DFT results

Within r2SCAN+rVV10 shifted to the HSE06 gap, arsenic dioxide (AsO2) (No. 62) is found to have a n∞ of 1.87, an electronic dielectric constant of 3.49, a real part of the complex refractive index at 589 nm of 1.90, a double refraction at long wavelengths of 0.018, a 589 nm birefringence of 0.019 and an Abbe number Vd of 39.
Within r2SCAN, Y2In3 (No. 43) is found to have a C44 of 38.6 GPa, a C55 of 39.4 GPa and a C66 of 23.4 GPa.
LaPtAs (No. 194) was studied in r2SCAN, where its size of the As NMR quadrupolar coupling CQ equals 95.6 MHz and its highest As NQR frequency equals 47.8 MHz.
Within r2SCAN, Ba2RhZn6 (No. 164) is found to have a cell volume per atom of 23.4 Å³ per atom.